We ran PBEsol on ZnAlPSe (space group R3m) and found that its elastic modulus C13 is 43.08 GPa, its elastic modulus C33 is 143.8 GPa, its elastic modulus C44 is 32.72 GPa, its Poisson's ratio from the Hill-averaged bulk and shear moduli is 0.289, its longitudinal acoustic velocity (polycrystalline average) is 5.651 km s⁻¹ and its transverse elastic wave velocity in the polycrystal is 3.077 km s⁻¹.

When Au2ZrSr (space group P4/mmm) is calculated with PBEsol, the elastic modulus C13 is 57.37 GPa, the elastic modulus C33 is 139.9 GPa, the elastic modulus C44 is 27.96 GPa, the Poisson's ratio from the Hill-averaged bulk and shear moduli is 0.353, the longitudinal acoustic velocity (polycrystalline average) is 3.313 km s⁻¹ and the transverse elastic wave velocity in the polycrystal is 1.580 km s⁻¹.

We ran PBEsol on Zn4CdS2Te3 (space group R3m) and found that its elastic modulus C13 is 34.26 GPa, its elastic modulus C33 is 102.7 GPa, its elastic modulus C44 is 19.83 GPa, its Poisson's ratio from the Hill-averaged bulk and shear moduli is 0.315, its longitudinal acoustic velocity (polycrystalline average) is 4.030 km s⁻¹ and its transverse elastic wave velocity in the polycrystal is 2.093 km s⁻¹.